| Crystal | Space group | Method | Result |
|---|---|---|---|
| tetragonal SrC₂ | No. 139 | r2SCAN meta-GGA | NN C–C separation 1.25 Å; minimum Sr–C interatomic distance 2.78 Å |
| PSI | No. 19 | r2SCAN+rVV10 shifted to the HSE06 gap | index of refraction for a-polarized light (589 nm) 2.67; n (E ∥ b, λ = 589 nm) 3.03; RI at 589 nm (along c) 2.37 |